Computed values

## Cl at the coherent Σ3 (112)[1-10] twin STGB of W (bcc), substituting for W, 8.13 solute atoms per nm²
PBEsol + Landauer transport results
remark: the same calculation in r2SCAN missed its lab check on pure metals' clean boundaries; the solute changed the boundary's structure; may not be converged
added area-specific resistance vs. the undoped boundary: 1 fΩ m²
area-normalized resistance: 1.97 fΩ m²
mean electron reflectance: 64.5 %
ballistic Landauer conductance per unit area: 0.3278 ×10¹⁵ S/m²